Relaxed structures from a DFT study of interstitial O at the C core of the Frank partial of vacancy type in SiC (P63mc)

They can include metastable forms and reference structures, such as a clean host or a free molecule. Learned potentials proposed many of the starting structures, and made any amorphous part.

The defect in the dipole's cell (C360OSi360), relaxed in r2SCAN:
721
Lattice="15.9459 -19.0004 0.0069 16.0182 19.0004 0.1043 0 0 12.3107" pbc="T T T"
C 17.709 -11.625 0.038
C 15.935 -9.071 0.034
C 14.203 -6.492 0.035
C 10.715 -3.719 0.032
Si 21.257 -10.871 0.066
C 21.252 -8.986 0.063
Si 19.472 -8.426 0.055
Si 24.798 -8.04 0.069
C 19.484 -6.541 0.069
Si 15.987 -5.928 0.057
Si 21.239 -5.862 0.075
C 16.04 -4.06 0.083
C 21.258 -3.997 0.09
Si 17.802 -3.435 0.096
Si 12.556 -3.343 0.072
C 17.881 -1.563 0.13
C 12.693 -1.517 0.144
Si 16.14 -0.935 0.128
Si 21.364 -0.912 0.143
C 8.964 2.851 0.121
Si 5.34 2.997 0.06
C 14.283 3.406 0.131
C 19.488 3.423 0.144
Si 10.716 3.731 0.13
Si 21.243 3.99 0.141
Si 16.023 4.054 0.132
C 5.347 4.928 0.062
C 10.677 5.594 0.107
Si 7.104 5.755 0.086
C 16.002 5.928 0.113
C 21.269 5.851 0.104
Si 12.447 6.367 0.109
Si 17.763 6.571 0.109
C 7.12 7.66 0.076
C 12.463 8.248 0.093
C 17.763 8.464 0.09
Si 10.655 8.677 0.086
Si 15.986 9.076 0.089
C 10.661 10.56 0.069
Si 10.976 -0.884 0.177
C 11.02 0.904 0.228
C 16.118 0.931 0.156
Si 14.375 1.546 0.152
Si 19.541 1.553 0.204
C 21.277 0.917 0.292
Si 9.196 0.999 0.315
Si 6.333 0.255 1.31
C 8.004 -3.319 1.38
C 4.471 -0.344 1.427
C 25.254 0.462 1.352
C 16.757 -16.745 1.519
C 13.222 -14.037 1.518
Si 15.019 -13.483 1.537
C 9.725 -11.103 1.519
Si 13.281 -10.824 1.542
C 7.943 -8.395 1.497
Si 11.517 -8.155 1.532
C 11.531 -6.277 1.536
C 6.169 -5.675 1.483
Si 7.976 -5.228 1.452
C 2.625 -2.896 1.471
Si 4.455 -2.3 1.456
Si 24.23 -1.103 1.541
Si 0.758 0.33 1.488
Si 27.177 0.531 1.494
C 6.324 2.31 1.548
Si 2.633 2.896 1.538
C 18.598 -14.183 1.565
Si 20.384 -13.485 1.599
C 15.035 -11.566 1.556
C 20.389 -11.565 1.603
Si 18.598 -10.981 1.583
C 18.596 -9.086 1.589
C 13.267 -8.934 1.552
C 23.924 -8.745 1.608
Si 16.829 -8.452 1.578
Si 22.119 -8.299 1.604
C 16.849 -6.565 1.594
C 22.12 -6.432 1.612
Si 18.614 -5.933 1.609
Si 13.349 -5.838 1.572
Si 23.868 -5.709 1.604
C 18.654 -4.061 1.63
C 13.414 -3.991 1.603
C 23.847 -3.889 1.6
Si 15.195 -3.42 1.624
Si 20.402 -3.402 1.636
Si 9.829 -3.023 1.574
Si 25.499 -2.976 1.597
C 29.107 -2.934 1.579
C 30.873 -0.304 1.575
C 27.355 2.521 1.577
Si 29.174 3.028 1.599
Si 8.03 3.302 1.645
Si 23.87 3.799 1.579
C 8.02 5.216 1.631
C 23.926 5.645 1.591
Si 25.746 6.001 1.608
Si 9.769 6.092 1.642
Si 15.119 6.534 1.649
Si 20.408 6.508 1.641
C 9.792 7.978 1.628
Si 7.978 8.377 1.614
C 15.119 8.421 1.632
C 20.413 8.391 1.622
Si 23.989 8.718 1.608
Si 13.325 8.938 1.628
Si 18.651 9.078 1.625
C 13.317 10.839 1.611
C 18.64 10.978 1.611
Si 11.509 11.296 1.606
Si 22.203 11.413 1.605
Si 16.856 11.634 1.608
C 11.496 13.212 1.595
C 16.841 13.557 1.593
Si 13.216 14.086 1.589
Si 18.639 14.176 1.591
Si 14.966 16.756 1.577
C 15.297 -1.556 1.663
C 20.498 -1.542 1.673
Si 13.572 -0.92 1.671
Si 18.74 -0.936 1.674
C 13.575 0.922 1.7
C 18.698 0.929 1.728
Si 11.833 1.5 1.731
Si 16.961 1.562 1.696
C 11.674 3.315 1.672
C 16.891 3.439 1.673
C 22.085 3.36 1.685
Si 13.404 3.985 1.669
Si 18.636 4.056 1.677
C 13.365 5.837 1.65
C 18.635 5.932 1.651
C 9.969 -1.194 1.754
Si 22.164 1.516 1.872
C 8.777 -0.086 1.988
C 7.308 -0.573 2.629
Si 24.471 1.275 2.836
Si 7.202 -2.528 2.895
C 14.025 -16.689 3.032
Si 8.852 -7.864 3.032
C 8.848 -5.972 2.999
Si 5.321 -4.948 3.02
C 5.358 -3.001 2.992
C 1.72 -0.317 3.011
Si 3.577 0.316 3.006
Si 15.853 -16.09 3.054
C 15.898 -14.166 3.076
Si 17.695 -13.542 3.098
Si 12.373 -13.298 3.058
C 17.708 -11.626 3.114
C 12.379 -11.386 3.077
Si 15.935 -10.964 3.1
Si 21.259 -10.87 3.14
Si 10.633 -10.575 3.061
C 15.935 -9.071 3.111
C 21.252 -8.985 3.14
C 10.603 -8.688 3.065
Si 14.18 -8.369 3.097
Si 19.472 -8.426 3.133
Si 24.798 -8.04 3.147
C 14.205 -6.493 3.111
C 19.483 -6.54 3.147
C 24.801 -6.168 3.142
Si 15.988 -5.93 3.134
Si 10.676 -5.588 3.071
Si 26.522 -5.269 3.14
C 10.737 -3.729 3.099
Si 12.574 -3.348 3.144
Si 22.994 -3.314 3.137
C 26.494 -3.339 3.134
Si 28.155 -2.334 3.113
C 23.158 -1.418 3.11
C 28.05 -0.27 3.058
Si 29.945 0.358 3.104
C 3.576 2.248 3.064
Si 5.396 2.916 3.098
C 24.689 3.093 3.099
Si 26.534 3.324 3.123
C 5.37 4.883 3.12
C 26.593 5.245 3.145
Si 23.067 6.326 3.14
C 23.071 8.199 3.145
C 10.662 10.561 3.147
C 21.304 10.846 3.146
Si 14.173 11.551 3.146
Si 19.539 11.589 3.146
C 14.148 13.494 3.131
C 19.533 13.51 3.131
Si 15.93 14.19 3.13
C 15.904 16.121 3.117
Si 17.731 16.757 3.117
Si 21.238 -5.861 3.153
C 16.043 -4.061 3.16
C 21.257 -3.996 3.169
Si 17.805 -3.436 3.174
C 17.89 -1.565 3.208
C 12.743 -1.525 3.209
Si 11.047 -0.88 3.235
Si 16.153 -0.937 3.205
Si 21.361 -0.912 3.221
C 16.143 0.928 3.232
Si 14.411 1.548 3.228
C 8.99 2.849 3.2
C 14.294 3.408 3.21
C 19.485 3.422 3.222
Si 10.736 3.738 3.208
Si 21.241 3.99 3.219
Si 16.029 4.056 3.21
C 10.683 5.599 3.185
Si 7.109 5.752 3.158
C 16.006 5.93 3.191
C 21.268 5.85 3.182
Si 12.453 6.371 3.187
Si 17.765 6.572 3.187
C 7.12 7.659 3.151
C 12.464 8.25 3.171
C 17.765 8.465 3.168
Si 10.656 8.679 3.163
Si 21.317 8.955 3.156
Si 15.988 9.078 3.167
C 15.973 10.983 3.151
C 11.084 0.912 3.293
Si 19.535 1.551 3.282
C 21.272 0.917 3.37
Si 9.269 1.002 3.404
C 8.044 -3.373 4.445
Si 6.429 0.22 4.409
C 25.254 0.462 4.429
Si 7.996 -5.257 4.52
C 2.641 -2.893 4.55
Si 4.48 -2.301 4.534
C 4.536 -0.351 4.52
Si 0.784 0.331 4.549
C 16.769 -16.745 4.586
C 18.604 -14.186 4.632
C 13.223 -14.037 4.595
Si 15.02 -13.483 4.614
C 15.036 -11.567 4.634
C 9.726 -11.104 4.597
Si 13.282 -10.824 4.62
C 13.269 -8.935 4.63
C 7.945 -8.399 4.572
Si 11.519 -8.158 4.608
C 11.535 -6.281 4.613
Si 13.352 -5.841 4.65
C 6.178 -5.678 4.562
Si 9.866 -3.037 4.635
Si 24.229 -1.103 4.618
C 30.887 -0.302 4.644
Si 27.177 0.531 4.571
C 6.358 2.295 4.638
Si 2.648 2.892 4.598
Si 20.391 -13.494 4.655
C 20.392 -11.57 4.668
Si 18.6 -10.984 4.656
C 18.596 -9.087 4.666
C 23.924 -8.744 4.685
Si 16.829 -8.452 4.657
Si 22.118 -8.298 4.681
C 16.848 -6.565 4.673
C 22.12 -6.432 4.69
Si 18.613 -5.933 4.687
Si 23.867 -5.709 4.682
C 18.652 -4.061 4.71
C 13.421 -3.995 4.681
C 23.846 -3.888 4.677
Si 15.201 -3.422 4.703
Si 20.401 -3.402 4.715
Si 25.499 -2.976 4.674
C 29.11 -2.932 4.656
C 15.315 -1.56 4.741
Si 13.596 -0.923 4.748
C 27.355 2.521 4.655
Si 29.174 3.028 4.675
Si 8.044 3.312 4.716
Si 23.869 3.799 4.657
Si 13.414 3.99 4.749
C 8.022 5.221 4.703
C 23.925 5.645 4.669
C 13.37 5.841 4.729
C 18.634 5.932 4.73
Si 25.746 6 4.685
Si 9.772 6.095 4.718
Si 15.122 6.536 4.727
Si 20.408 6.508 4.719
C 9.793 7.979 4.704
Si 7.978 8.377 4.689
C 15.121 8.423 4.71
C 20.413 8.391 4.699
Si 23.989 8.715 4.684
Si 13.326 8.939 4.706
Si 18.652 9.079 4.703
C 13.318 10.84 4.688
C 18.642 10.98 4.689
Si 11.51 11.297 4.683
Si 22.205 11.411 4.683
Si 16.858 11.636 4.686
C 11.497 13.213 4.672
C 16.846 13.56 4.671
Si 13.218 14.088 4.666
Si 18.646 14.18 4.668
Si 14.971 16.758 4.652
C 20.497 -1.542 4.754
C 10.08 -1.212 4.786
Si 18.738 -0.936 4.756
C 13.62 0.92 4.77
C 18.697 0.928 4.812
Si 11.897 1.508 4.791
Si 16.959 1.56 4.783
C 11.687 3.321 4.752
C 16.889 3.437 4.755
C 22.084 3.36 4.763
Si 18.635 4.055 4.757
Si 22.162 1.515 4.949
C 8.917 -0.129 4.994
C 7.58 -0.687 5.638
Si 24.471 1.275 5.914
Si 7.253 -2.583 5.954
C 14.029 -16.689 6.106
Si 15.86 -16.091 6.125
Si 12.373 -13.299 6.136
Si 10.635 -10.578 6.139
C 10.606 -8.691 6.143
Si 8.856 -7.875 6.108
C 8.857 -5.991 6.074
Si 10.681 -5.595 6.148
Si 5.329 -4.943 6.098
C 5.384 -2.985 6.072
C 1.72 -0.313 6.08
C 28.054 -0.269 6.132
Si 3.57 0.331 6.077
C 3.57 2.26 6.13
C 15.903 -14.166 6.151
Si 17.701 -13.544 6.17
C 17.711 -11.627 6.189
C 12.38 -11.387 6.155
Si 15.937 -10.965 6.177
Si 21.259 -10.873 6.213
C 15.936 -9.071 6.189
C 21.251 -8.987 6.216
Si 14.18 -8.368 6.176
Si 19.472 -8.427 6.21
Si 24.798 -8.04 6.224
C 14.203 -6.493 6.193
C 19.483 -6.541 6.225
C 24.801 -6.169 6.22
Si 15.987 -5.929 6.214
Si 21.238 -5.861 6.231
Si 26.522 -5.269 6.217
C 16.04 -4.06 6.243
C 21.256 -3.996 6.247
C 10.745 -3.739 6.175
Si 12.581 -3.352 6.223
Si 22.994 -3.314 6.215
C 26.494 -3.339 6.211
Si 28.157 -2.333 6.189
C 23.158 -1.418 6.189
Si 29.951 0.358 6.175
Si 5.375 2.96 6.158
C 24.689 3.093 6.176
Si 26.534 3.324 6.201
C 5.363 4.907 6.183
C 26.593 5.245 6.223
Si 7.107 5.757 6.23
Si 23.067 6.327 6.219
C 7.121 7.662 6.227
C 23.072 8.2 6.224
C 12.465 8.251 6.248
C 17.764 8.464 6.246
Si 10.656 8.679 6.242
Si 21.318 8.953 6.234
Si 15.988 9.078 6.245
C 10.662 10.561 6.224
C 21.304 10.844 6.223
C 15.974 10.983 6.229
Si 14.174 11.552 6.224
Si 19.541 11.591 6.224
C 14.149 13.495 6.208
C 19.54 13.516 6.209
Si 15.932 14.192 6.207
C 15.907 16.123 6.193
Si 17.735 16.76 6.19
Si 17.802 -3.436 6.255
C 17.885 -1.564 6.292
C 12.769 -1.534 6.288
Si 11.082 -0.886 6.3
Si 16.147 -0.938 6.293
Si 21.361 -0.912 6.3
C 11.17 0.909 6.332
C 16.132 0.928 6.325
Si 14.395 1.544 6.326
C 8.995 2.875 6.271
C 14.287 3.405 6.297
C 19.486 3.422 6.301
Si 10.741 3.748 6.287
Si 21.241 3.99 6.297
Si 16.025 4.054 6.293
C 10.685 5.604 6.263
C 16.004 5.928 6.27
C 21.269 5.851 6.26
Si 12.453 6.372 6.265
Si 17.764 6.571 6.266
C 21.273 0.917 6.449
Si 9.392 1.071 6.376
Si 19.536 1.551 6.363
C 7.521 -0.443 7.148
C 8.055 -3.424 7.509
C 25.256 0.462 7.506
C 6.176 -5.684 7.64
Si 8.003 -5.294 7.599
C 2.642 -2.883 7.624
Si 4.481 -2.267 7.607
C 4.435 -0.301 7.639
Si 0.772 0.333 7.621
Si 27.179 0.531 7.646
C 16.767 -16.744 7.663
C 18.604 -14.183 7.71
C 13.225 -14.037 7.672
Si 15.022 -13.484 7.69
Si 20.389 -13.488 7.734
C 15.037 -11.567 7.711
C 20.393 -11.567 7.747
C 9.726 -11.104 7.676
Si 18.6 -10.984 7.734
Si 13.282 -10.825 7.698
C 18.596 -9.087 7.744
C 13.267 -8.935 7.709
Si 16.829 -8.452 7.735
C 7.947 -8.396 7.653
Si 11.517 -8.157 7.689
C 11.53 -6.278 7.697
Si 13.348 -5.839 7.733
Si 9.859 -3.037 7.699
C 29.109 -2.933 7.732
Si 24.23 -1.103 7.696
C 30.882 -0.303 7.718
C 6.257 2.434 7.726
C 27.357 2.521 7.731
Si 2.643 2.897 7.676
Si 23.87 3.799 7.735
C 23.926 5.645 7.747
C 11.496 13.212 7.749
C 16.847 13.562 7.748
Si 13.217 14.087 7.743
Si 18.646 14.186 7.743
Si 14.969 16.757 7.727
C 23.923 -8.745 7.763
Si 22.118 -8.3 7.758
C 16.848 -6.565 7.752
C 22.12 -6.433 7.767
Si 18.613 -5.933 7.766
Si 23.867 -5.709 7.759
C 18.652 -4.061 7.789
C 13.412 -3.992 7.77
C 23.847 -3.889 7.755
Si 15.194 -3.42 7.787
Si 20.401 -3.402 7.793
Si 25.499 -2.976 7.751
C 15.296 -1.557 7.833
C 20.496 -1.542 7.833
C 10.024 -1.204 7.811
Si 13.57 -0.923 7.844
Si 18.738 -0.936 7.837
C 8.855 -0.069 7.791
Si 6.153 0.502 7.825
Si 29.177 3.028 7.751
Si 8.01 3.314 7.795
C 11.663 3.308 7.842
C 16.89 3.438 7.835
C 22.085 3.36 7.84
Si 13.397 3.981 7.833
Si 18.635 4.055 7.835
C 8.014 5.223 7.78
C 13.362 5.834 7.808
C 18.634 5.932 7.808
Si 25.747 6 7.763
Si 9.765 6.093 7.797
Si 15.117 6.532 7.806
Si 20.408 6.508 7.797
C 9.792 7.978 7.782
Si 7.978 8.377 7.768
C 15.118 8.42 7.787
C 20.413 8.391 7.777
Si 23.99 8.716 7.764
Si 13.324 8.937 7.785
Si 18.651 9.078 7.78
C 13.317 10.839 7.766
C 18.642 10.979 7.765
Si 11.509 11.296 7.761
Si 22.202 11.406 7.76
Si 16.858 11.637 7.764
C 13.574 0.919 7.878
C 18.696 0.928 7.892
Si 11.826 1.49 7.906
Si 16.958 1.561 7.866
Si 22.164 1.515 8.027
Si 7.19 -2.677 8.967
Si 24.474 1.275 8.99
C 5.34 -2.989 9.148
C 14.028 -16.69 9.184
Si 15.857 -16.091 9.204
C 15.903 -14.167 9.229
Si 12.374 -13.299 9.213
C 12.379 -11.387 9.232
Si 10.634 -10.576 9.218
C 10.602 -8.688 9.223
Si 8.851 -7.868 9.196
C 8.844 -5.975 9.171
Si 10.671 -5.584 9.232
Si 5.314 -4.96 9.175
C 1.671 -0.315 9.169
C 28.052 -0.27 9.21
Si 3.48 0.337 9.186
C 3.545 2.27 9.228
Si 17.7 -13.543 9.25
C 17.711 -11.626 9.268
Si 15.937 -10.965 9.255
Si 21.258 -10.872 9.294
C 15.935 -9.071 9.267
C 21.251 -8.987 9.294
Si 14.179 -8.368 9.254
Si 19.472 -8.427 9.288
Si 24.797 -8.04 9.302
C 14.202 -6.492 9.272
C 19.484 -6.541 9.302
C 24.801 -6.169 9.297
Si 15.986 -5.929 9.293
Si 21.238 -5.862 9.308
Si 26.522 -5.27 9.294
C 16.039 -4.06 9.322
C 21.258 -3.997 9.324
C 10.718 -3.72 9.263
Si 17.801 -3.436 9.333
Si 12.556 -3.343 9.306
Si 22.994 -3.315 9.292
C 26.494 -3.34 9.288
Si 28.156 -2.334 9.266
C 23.159 -1.419 9.266
O 6.665 0.24 9.34
Si 29.947 0.358 9.253
C 8.912 2.813 9.349
Si 5.341 3.01 9.281
C 24.69 3.093 9.253
Si 26.535 3.324 9.278
C 5.349 4.933 9.287
C 26.594 5.245 9.3
C 10.666 5.585 9.341
Si 7.106 5.757 9.315
C 16.002 5.928 9.347
C 21.269 5.851 9.338
Si 23.068 6.327 9.296
Si 12.441 6.362 9.342
Si 17.763 6.571 9.343
C 7.12 7.662 9.307
C 12.46 8.245 9.326
C 23.072 8.201 9.302
C 17.764 8.464 9.323
Si 10.654 8.677 9.319
Si 21.317 8.953 9.313
Si 15.986 9.077 9.322
C 10.661 10.56 9.302
C 21.302 10.844 9.302
C 15.973 10.982 9.305
Si 14.172 11.55 9.301
Si 19.536 11.586 9.301
C 14.147 13.493 9.285
C 19.528 13.51 9.286
Si 15.928 14.19 9.284
C 15.899 16.119 9.269
Si 17.721 16.758 9.267
C 17.881 -1.563 9.371
C 12.684 -1.516 9.374
Si 10.961 -0.887 9.392
Si 16.141 -0.935 9.373
Si 21.363 -0.912 9.377
Si 9.056 0.909 9.447
C 10.943 0.898 9.428
C 16.125 0.93 9.403
Si 14.384 1.544 9.406
Si 19.539 1.552 9.44
C 14.286 3.405 9.373
C 19.488 3.423 9.378
Si 10.689 3.712 9.366
Si 21.243 3.99 9.374
Si 16.024 4.054 9.369
C 21.275 0.917 9.527
C 7.993 -3.325 10.612
C 25.256 0.462 10.584
C 16.755 -16.744 10.748
C 7.943 -8.395 10.734
C 6.166 -5.677 10.719
Si 7.975 -5.244 10.686
C 2.62 -2.895 10.703
Si 4.442 -2.282 10.704
C 4.349 -0.322 10.741
Si 0.749 0.331 10.713
Si 27.179 0.531 10.725
C 18.598 -14.179 10.795
C 13.224 -14.037 10.75
Si 15.022 -13.484 10.769
Si 20.38 -13.474 10.829
C 15.037 -11.567 10.789
C 20.389 -11.559 10.833
C 9.726 -11.103 10.753
Si 18.597 -10.98 10.814
Si 13.281 -10.824 10.776
C 18.595 -9.085 10.822
C 13.266 -8.933 10.786
C 23.924 -8.745 10.841
Si 16.828 -8.451 10.812
Si 22.118 -8.3 10.837
Si 11.516 -8.153 10.766
C 16.848 -6.565 10.829
C 22.12 -6.433 10.845
C 11.526 -6.273 10.774
Si 18.614 -5.933 10.843
Si 13.345 -5.836 10.809
Si 23.867 -5.709 10.837
C 13.405 -3.987 10.843
C 23.847 -3.889 10.832
Si 9.822 -3.027 10.803
Si 25.5 -2.977 10.829
C 29.106 -2.935 10.811
Si 24.231 -1.103 10.773
C 30.869 -0.305 10.802
Si 6.073 0.44 10.807
C 27.357 2.521 10.809
Si 2.628 2.902 10.77
Si 29.176 3.027 10.83
Si 23.87 3.8 10.812
C 23.926 5.645 10.824
Si 25.747 6.001 10.841
Si 7.978 8.377 10.847
Si 23.989 8.717 10.843
C 13.317 10.837 10.843
C 18.64 10.977 10.843
Si 11.508 11.295 10.838
Si 22.201 11.41 10.839
Si 16.855 11.634 10.841
C 11.495 13.212 10.827
C 16.84 13.557 10.826
Si 13.216 14.086 10.821
Si 18.636 14.178 10.824
Si 14.964 16.755 10.807
C 18.653 -4.061 10.865
Si 15.188 -3.418 10.861
Si 20.402 -3.402 10.87
C 15.276 -1.553 10.902
C 20.498 -1.542 10.909
Si 13.542 -0.92 10.912
Si 18.739 -0.935 10.912
C 13.53 0.922 10.933
Si 16.959 1.563 10.938
C 6.239 2.403 10.861
Si 7.997 3.297 10.886
C 11.652 3.302 10.905
C 16.891 3.439 10.91
C 22.086 3.361 10.918
Si 13.389 3.977 10.902
Si 18.636 4.056 10.912
C 8.011 5.214 10.864
C 13.358 5.831 10.883
C 18.634 5.932 10.885
Si 9.762 6.088 10.875
Si 15.114 6.531 10.882
Si 20.408 6.508 10.874
C 9.791 7.975 10.861
C 15.117 8.419 10.864
C 20.413 8.391 10.855
Si 13.323 8.935 10.861
Si 18.651 9.077 10.858
C 9.933 -1.2 10.979
C 18.698 0.929 10.967
Si 11.766 1.481 10.954
Si 22.166 1.516 11.104
C 8.715 -0.089 11.175
C 7.241 -0.554 11.832
Si 7.162 -2.495 12.114
Si 24.474 1.275 12.068
C 8.837 -5.958 12.243
C 5.337 -3 12.226
C 14.025 -16.69 12.265
Si 15.853 -16.091 12.288
C 15.9 -14.166 12.31
Si 17.696 -13.541 12.334
Si 12.373 -13.298 12.291
C 12.378 -11.386 12.31
Si 15.936 -10.964 12.334
Si 10.632 -10.573 12.295
C 10.6 -8.684 12.299
Si 14.179 -8.367 12.33
Si 8.848 -7.858 12.27
Si 10.668 -5.581 12.31
Si 5.311 -4.946 12.253
Si 28.155 -2.335 12.345
C 23.16 -1.419 12.343
C 1.659 -0.318 12.259
C 28.05 -0.271 12.291
Si 3.469 0.325 12.273
Si 29.943 0.357 12.337
C 3.537 2.264 12.314
C 24.69 3.093 12.331
C 15.895 16.116 12.349
C 24.801 -6.169 12.375
Si 26.522 -5.27 12.373
Si 22.995 -3.315 12.37
C 26.494 -3.34 12.366
Si 26.535 3.324 12.356
C 26.593 5.245 12.378
Si 23.067 6.327 12.374
C 23.071 8.2 12.379
Si 21.317 8.955 12.39
C 21.302 10.846 12.38
C 15.972 10.981 12.383
Si 14.172 11.549 12.379
Si 19.536 11.587 12.379
C 14.145 13.492 12.363
C 19.527 13.509 12.364
Si 15.925 14.187 12.363
Si 17.713 16.755 12.351
